Simulation summary

formula & space group & functional & result & observed \\
\hline
In & I4/mmm & LDA & density of states within about 0.2 eV of the Fermi energy 0.457 states/eV per atom; average Fermi velocity 14.63 10⁵ m/s; single-crystal elastic constant C11 52.57 GPa; single-crystal elastic constant C12 45.07 GPa; single-crystal elastic constant C13 46.67 GPa; single-crystal elastic constant C33 55.20 GPa & C11 45.1 GPa (bct, single crystal, 300 K), C12 39.5 GPa (single crystal, 293 K), C13 41.1 GPa (bct, single crystal, 300 K), C33 45.2 GPa (body-centered tetragonal, single crystal, 298 K, adiabatic) \\
Ti5CN4 & R-3m & PET-MAD-S 1.6 (machine-learned potential) & volume per atom 9.7 Å³ per atom & - \\